Crystal  Symmetry  System  Theory  Remark  Magnetic moment [μ_B/atom]
intermetallic Fe3Cu4  R3  (10-10) in-plane biaxial strain of +1.5%  HSE  -  1.31
rhenium cobalt silicide (ReCo2Si)  Fm-3m  in the unit cell of MnCo2Si  GGA-PBEsol  doubtful  0.23
zeta-dimanganese nitride  -  -  r²SCAN  -  1.69
FePd2Zn  I4/mmm  spins up-down-up-down  rVV10  -  0.00
MnFePtNi5  Amm2  -  DFT-LDA  -  1.17
MnTiCl6  R-3  -  PBE0  -  0.62
intermetallic Fe8Au  Immm  ferromagnetically ordered  MS-PBEl  -  2.32
intermetallic HfFeCu4  F-43m  -  HSE  -  0.29
Ag4Co  Ibam  +0.75% uniaxial strain along [100]  HSE  -  0.42
H4MnO2Cl2  C2/m  uniaxial [001] strain of -1.5%  HSE  not the ground state  0.56
chromium palladium oxide (CrPd2O6)  C2/m  AFM stacking of FM (010) layers  HSE  -  0.00
FeCo2Pt5  Cmmm  -  SOGGA  -  1.07
Fe5B2Ga  I4/mcm  on the lattice of Fe5B2Si  r²SCAN  -  1.35
intermetallic Pt4NiCd  P4/mmm  -  HSEsol  doubtful  0.30
chromium vanadium sulfide (CrV2S4)  P-1  -  HSE  -  0.00
CuCrTe2  R-3m  -  HSE  -  0.75
iron palladium selenide (FePd2Se2)  Ibam  uniaxial [010] strain of -0.8%  r²SCAN  -  0.48
CaMn2As2  P4/nmm  -  PBEsol+SOC  not the ground state  1.43
FeV2TeS5  Cm  -  r²SCAN  -  0.22
Gd2Sc2O  P4/mmm  at 8 GPa  HSE  -  2.86
intermetallic WCo2Ni  I4/mmm  under 5 GPa pressure  vdW-DF2  -  0.00
intermetallic MnCoNi2  Pmmm  (001) in-plane biaxial strain of -1.5%  GGA-PBEsol  -  0.00
MnPb3S2Te2  R-3m  -  revTPSS  -  0.62
iron cobalt aluminum silicide (Fe2Co2Al3Si)  P4/mmm  uniaxial [001] strain of +1%  GGA-PBEsol  -  0.03
NpO2F2  R-3m  +3% uniaxial strain along [11-20]  rVV10  -  0.20
intermetallic Mn3Pb  Pm-3m  -  TM  not the ground state  2.32
Pb2Mn2STe3  C2/m  -  DFT-LDA  not the ground state  1.25
intermetallic V3Fe  Pm-3n  in the unit cell of V3Rh  GGA-PBEsol  -  0.00
1T-chromium disulfide  -  -  HSE  -  0.73
intermetallic MnTl12  Im-3  -  OFR2  -  0.31
intermetallic Co2Ag3Ir3  Amm2  -  DFT-LDA  -  0.32
zirconium chromium antimonide (ZrCrSb)  Pnma  -  mBEEF  -  0.00